{"compound": "HfO₂ (hafnium oxide)", "space_group": "Pca2₁, #29", "system": "(Hᵢ–Ti_Hf) defect complex, charge +1, C1 symmetry, local vibrational mode: the 2nd highest of 3, a bend or wag of H across its bond to O", "method": "HSE06 at r²SCAN's lattice", "harmonic vibrational frequency [1/cm]": 991}
{"compound": "(100) surface of molybdenum, initially bare, with 7.6 fluorine atoms added per square nanometer", "system": "recoil ejection of MoF from the surface, outward-normal kick to the whole MoF group incl. shared ligands, 8 Mo-Mo and 1 F-Mo bonds to the surface, Mo 1.60 Å below the highest atom, 0.79 nm² cell, 0 K, single trajectory at 7.767 eV recoil", "method": "r²SCAN molecular dynamics", "maximum pull-back force F_max(MoF) [eV/Å]": 4.41, "outward normal displacement Δz of MoF at the force maximum [Å]": 0.54, "emission angle θ with respect to the surface normal as the MoF comes clear [°]": 28, "lateral kinetic energy of MoF as it clears the surface [eV]": 0.14, "internal kinetic energy of MoF at the moment of escape [eV]": 0.27, "slab KE as the MoF fragment clears the surface [eV]": 0.29}
{"compound": "bixbyite yttrium oxide", "system": "Co_Y, at the Y site with 6 O neighbors (average distance 2.28 Å), spin moment 6 μB in the +2 charge state and 5 μB in the +1 charge state, with the +1 charge state in a metastable structure", "method": "r²SCAN", "remark": "the same atoms are lower as another defect; the spin is unsure; one charge would lose its carrier to a band; such values missed their lab check", "effective phonon frequency ħΩ for charge state +2 in the +2/+1 configuration coordinate diagram [meV]": 27, "Franck–Condon relaxation energy in charge state +1 after a vertical transition from charge state +2 [eV]": 0.94, "electron–phonon coupling strength (Huang–Rhys factor) in charge state +1, from the geometry of charge state +2": 22, "effective phonon frequency ħΩ for charge state +1 in the +2/+1 configuration coordinate diagram [meV]": 35, "emission linewidth at 0 K for electron capture by the +2 charge state [eV]": 0.50}
{"compound": "bare rutile GeO2(110)", "system": "ordered monolayer of the alcohol C8H18O (R-OH → RO* + H*, R = octyl, H* on a surface anion)", "method": "r²SCAN+rVV10 on rev-vdW-DF2 geometries", "remark": "not checked against measurements; sensitive to the slab's thickness; a small difference, which magnifies errors; at one density or more, protons moved, so the layer isn't quite the equation's product", "ΔE_rxn per additional molecule for a coverage change from 2.80 to 3.74 nm⁻² (exothermic if negative) [eV]": -2.0, "ΔE_rxn per additional molecule for a coverage change from 3.74 to 4.20 nm⁻² (exothermic if negative) [eV]": -0.9}
{"compound": "aqueous MoO₂(OH)-OMoO₂OH + H₂PO₄⁻ reaction (Mo–O cleavage, MoO₃ cluster model)", "system": "microsolvated by 3 extra waters, 1 mol/L etchant, metal binds the entering ligand first", "method": "ωB97M-V/C-PCM//B3LYP-D4", "remark": "this method missed its lab check; the change with temperature is unreliable; the metal has fewer neighbors than in many solids, so may react far more easily than its film; the metal may hold too few waters; ωB97M-V's barriers on metals are below measured ones; forms with a further bridge, which can be much lower, were left out", "log10 k (Eyring, per bond, k in s⁻¹, 80 °C, 1 M etchant)": 7.6, "log10 k (Eyring, per bond, k in s⁻¹, 160 °C, 1 M etchant)": 8.6}
{"compound": "uncovered (111) face of iridium", "system": "band of the bend of IrH bonded to 9 Ir (the higher in wavenumber of 2 such; one mode per cell) at the reacting site before the step Et* + H* → C2H6 (earlier: C2H6 dissociates at a bond to H), A_cell = 1.0 nm²", "method": "r²SCAN+rVV10", "remark": "not checked against measurements", "infrared intensity per cell for polarization perpendicular to the surface [km/mol]": 0.0}
{"compound": "adsorbate-free Ge(100) with buckled Ge-Ge dimers in a p(2×2) arrangement", "system": "C atom (in C4H10Al; bonded to 2 H, C and Al; one of 2 alike) of reacted AlEt3 (split into C4H10Al (on Ge) and C2H5 (on Ge)), adsorbate coverage of 0.78 per nm²", "method": "HSE06 ΔSCF on r²SCAN+rVV10 geometries", "remark": "not checked against measurements; other products may be lower", "C 1s binding energy shift relative to C bonded to 2 H, C and Al in gas-phase triethylaluminum [eV]": -0.98}
{"compound": "α-alumina", "space_group": "R3̄c, #167", "system": "C_Al, defect charge -1, conc. 1E20 cm-3, w/o free-carrier scattering, directional avg.", "method": "PBEsol (partly with r²SCAN force constants) + T-matrix and Boltzmann transport", "remark": "the same calculation in r2SCAN missed its lab check on dopants that give free carriers", "lattice thermal conductivity κ_L at 300 K in the mass-only approximation for defect scattering [W/m·K]": 35.7}
{"compound": "α-cristobalite SiO₂(101) surface with 4.9 single silanol groups/nm²", "system": "reaction O-Si(SiCl3)Cl2* + NH3 → O-SiCl2(NH2)* + SiHCl3 (co-reactant's ligand exchange; following O-H* + Si2Cl6 → O-Si(SiCl3)Cl2* + HCl; the grafted Si is bonded to one O of the surface; SiCl3 = trichlorosilyl), lateral cell size 1.63 nm²", "method": "transition-state theory on HSE06-D3(BJ)//r²SCAN+rVV10", "remark": "r2SCAN+rVV10 missed its lab check on barriers", "log10 of the reaction rate per free site (s⁻¹) from the gas phase at 1 Torr and 100 °C": -5.9, "log10 of the reaction rate per free site (s⁻¹) from the gas phase at 1 Torr and 200 °C": -4.4, "log10 of the reaction rate per free site (s⁻¹) from the gas phase at 1 Torr and 300 °C": -3.5, "log10 of the reaction rate per free site (s⁻¹) from the gas phase at 1 Torr and 400 °C": -2.8, "log10(k/s⁻¹) from the adsorbed state at 100 °C": -1.8, "log10(k/s⁻¹) from the adsorbed state at 200 °C": 1.3}
{"compound": "monoclinic zirconia", "space_group": "P2₁/c, #14", "system": "(Si_Zr–Si_Zr) defect complex, charge -1, spin 1/2, about C1 symmetry, nucleus: Si with 4 O at 1.64 to 1.67 Å, part of the defect, 5.87 Å from the atom with the most spin", "method": "HSE06", "remark": "this charge is never the stable one; the isotropic part lacks core polarization", "smallest-magnitude principal value of the ²⁹Si hyperfine tensor [MHz]": 0.06, "²⁹Si A-tensor principal component of second-largest magnitude [MHz]": -0.08, "largest-magnitude principal component of A(²⁹Si) [MHz]": 0.11}
{"compound": "amorphous InGaZnO4 with 6.9 OH per nm²", "system": "band of the antisymmetric deformation of SiH3 bonded to O (the lower in wavenumber of 2 such; one mode per cell) at the reacting site after the step O-H* + SiH3(NiPr2) → O-SiH3* + HNiPr2, 1.2 nm² cell", "method": "rev-vdW-DF2", "remark": "not checked against measurements; one small patch, and a learned potential made the glass; the product may have lower forms", "infrared intensity per cell for polarization perpendicular to the surface [km/mol]": 1.8}
{"compound": "B1 magnesium oxide", "system": "(N_O–N_O) defect complex, charge +2, S = 1, approximately D2h symmetry", "method": "r²SCAN on HSE06 geometries", "total net spin on magnesium atoms [electrons]": 0.18, "total net spin on nitrogen atoms [electrons]": 1.68, "total net spin on oxygen atoms [electrons]": 0.13}
{"compound": "barium and tantalum co-doped ZrO₂, antipolar orthorhombic phase (Pbca), at 6.25% and 12.5% of cation sites, respectively", "system": "0 GPa, Zr₂₆Ta₄Ba₂O₆₄ quasirandom supercell, single configuration", "method": "r²SCAN", "remark": "not checked against measurements", "minimum pseudocubic lattice parameter [Å]": 5.076, "median of the three pseudocubic lattice parameters [Å]": 5.130, "long-axis lattice parameter of the pseudocubic cell [Å]": 5.298}
{"compound": "amorphous MgAl2O4", "system": "reaction Al-O + HF → Al-F + H-O of one molecule with one Al-O bond, at one 1.84 Å bond picked for a low transition state, with the attacked Al bonded to 5 O, and the leaving O to 2 Al and 1 Mg at angles of 94° and 141° to the bond", "method": "PBE0-D3(BJ) on r²SCAN+rVV10 geometries", "remark": "the same calculation in r2SCAN+rVV10 missed its lab check on reaction energies; a learned potential made the glass; other bonds change too; the search is unsure in glasses with a metal; the attacked bond doesn't fully break", "reaction energy ΔE referenced to the isolated molecule and the bare glass, negative if favorable [eV]": -1.26}
{"compound": "ZB gallium arsenide", "system": "(Si_As–Ga_As) defect complex, charge +1, spin 1, about Cs symmetry, nucleus: As with 4 Ga at 2.45 to 2.48 Å, 3.88 Å from the atom with the most spin, mean of 2 alike", "method": "PBEsol on HSE06 geometries", "remark": "the ground state is unsure; a mean over unlike nuclei or directions; not a gapped ground state in this method", "⁷⁵As nuclear quadrupole coupling constant [MHz]": 22.6, "local spin population from Voronoi analysis [electrons]": 0.037}
{"compound": "ordered Mg₀.₅Zn₀.₅O", "space_group": "Pmc2₁, #26", "system": "Ru_Zn, ordered compound, μ_i set to the pure elements", "method": "r²SCAN with HSE06 band edges", "remark": "not checked against measurements", "formation energy (E_F = E_g/2) [eV]": 3.50, "q minimizing the formation energy E_f(q) at E_F = E_g/2 above the VBM [e]": 2}
{"compound": "amorphous InGaZnO_x (In/Ga/Zn molar ratio 1/1/4)", "system": "O vacancy holding one H (charge 0; as H on metal; the missing O was bonded to 2 Ga and 2 Zn; nearest metals Ga at 1.8 Å, Zn at 1.8 Å, Zn at 2.5 Å, Ga at 2.6 Å and Zn at 3.3 Å)", "method": "LAK on r²SCAN geometries", "remark": "not checked against measurements; a learned potential made the glass; it may ionize in a larger cell; this form is never the stable one in HSE06", "root-mean-square width of the entire electron spin resonance spectrum arising from indium, gallium and hydrogen hyperfine interactions [mT]": 60.8, "second-moment width √M_2 of the full In, Ga and H ESR hyperfine envelope omitting the nucleus with the largest share of M_2 [mT]": 8.7, "participation ratio P of the spin distribution (~160-atom cell, whole cell = 1)": 0.049}
{"compound": "Zn-Sn co-doped wurtzite AlN with 25% Zn and 25% Sn on the cation sites", "system": "stress-free, one Al₂₄Zn₁₂Sn₁₂N₄₈ SQS, most favourable unconstrained ferroelectric reversal path identified in a cell of 48 f.u.", "method": "LDA", "remark": "not checked against measurements", "energy barrier to polarisation reversal, ΔE_b [meV per formula unit]": 91.9}
{"compound": "reaction HfH(cyclo[CCHCHCHCH])* → Hf(cyclo[CCHCHCHCH])* + H* on Hf/N-terminated HfN(100)", "method": "harmonic transition-state theory on rev-vdW-DF2", "remark": "this method missed its lab check on barriers", "decadic logarithm of the forward rate coefficient in s⁻¹ at 200 °C": -0.5, "decadic logarithm of the forward rate coefficient in s⁻¹ at 300 °C": 2.0, "decadic logarithm of the forward rate coefficient in s⁻¹ at 400 °C": 3.7, "log10 of the reverse rate constant in s⁻¹ at 300 °C, per site at unit coverages": 10.0}
{"compound": "W-doped cubic SrTiO₃ (Pm-3m) with 3.7% of the Ti sites substituted (6.2×10²⁰ cm⁻³)", "system": "periodically repeated neutral dopants, lattice constants fixed at the undoped r2SCAN values", "method": "r²SCAN", "remark": "the same calculation in HSE06 missed its lab check", "relative change in optical effective mass due to spin-orbit coupling for the undoped host with rigid bands at the same electron density [%]": 1}
{"compound": "HfZrO4", "space_group": "Pc", "system": "F on O's site next to Ti on Hf's site, polar orthorhombic phase, Hf and Zr in alternate (001) planes, charge +2, spin 1/2, on the O site with 1 Hf and 2 Zr at a mean 2.11 Å, about C1 symmetry, nucleus: Hf with 7 O at 2.11 to 2.22 Å, 2.16 Å from the atom with the most spin", "method": "r²SCAN on HSE06 geometries", "local spin population from Voronoi analysis [electrons]": -0.007}
{"compound": "diffusion of La along the Σ11 (113)[11̄0] symmetric tilt GB in fcc Rh", "method": "PBEsol", "remark": "the same calculation in r2SCAN missed its lab check", "activation energy for diffusion along [11̄0] (including any defect formation energy) [eV]": 3.18, "activation energy for diffusion along [332̄] (including any defect formation energy) [eV]": 3.68, "change in diffusion activation energy from bulk to boundary (direction of lowest activation energy) [eV]": 0.12, "effective boundary activation energy with segregation, Q_gb + E_seg, minus the bulk activation energy (lowest-Q direction) [eV]": -1.44}
{"compound": "Ru (ruthenium)", "space_group": "P6₃/mmc, #194", "system": "pair of boron and hydrogen interstitials, 96-site supercell, B–H distance 5.15 Å, no shared host neighbors, B coordinated by 6 Ru and H by 6 Ru", "method": "r²SCAN", "remark": "not checked against measurements", "E_b (positive if bound) [eV]": -0.005}
{"compound": "amorphous ZrF4", "system": "reaction Zr(CO)* + CO(g) → Zr(CO)2* at a top Zr atom (originally bonded to 6 F), 1.39 nm² cell", "method": "rev-vdW-DF2//r²SCAN+rVV10", "remark": "not checked against measurements; one site of one small amorphous model", "reaction energy ΔE for taking up the ligand [eV]": -0.30}